Formula	Symmetry	Case	Functional	Remark	Result
tetragonal Y3Ge6N11(110)	P4bm	-	r²SCAN	-	surface energy 1.83 J/m2
orthorhombic GaO	Imm2	-	r2SCAN+rVV10	-	volume 15.1 Å³/atom
FeAl3	P42/mnm	(212) surface, no spin	r²SCAN	may be polar	surface energy 1.96 J/m2
monoclinic LaCrSbO6	Cc	-	r2SCANh	-	net magnetic moment 0.00 μB/atom
Al2WO6	P-31m	-	r²SCAN	-	net magnetic moment 0.00 μB/atom
Hf4TiN4	I4/m	(310) surface	r²SCAN	-	work function 2.69 eV
rhombohedral TlYSe2	R-3m	temperature: 300	HSE06	-	lattice thermal conductivity along c at 300 K by the Boltzmann equation in HSE06 0.76 W/(m K)
AgIn5Te8	P-42m	(001) surface	r²SCAN	-	ionization energy 5.14 eV
Tc2Si	Pnma	spin-orbit: if heavy	anisotropic Eliashberg theory in r2SCAN	-	superconducting temperature by anisotropic Eliashberg theory in r2SCAN, with any correction for spin-orbit coupling 7.2 K
ScRuB2	Pnma	-	r²SCAN	-	density 6.22 g/cm³; energy above competing phases 22 meV/atom; cohesive energy 6.44 eV/atom; states at Fermi level 0.50 per eV per atom
rhombohedral Mg2TeSe	R3m	-	r²SCAN	-	lattice thermal conductivity in its best direction at 300 K by the Boltzmann equation in r2SCAN 14.13 W/(m K); rise in the lattice thermal conductivity in r2SCAN at 300 K with one isotope of each element 6.2 %
Ruddlesden-Popper K3Ni2F7	-	-	r2SCAN+U	-	bulk modulus 64 GPa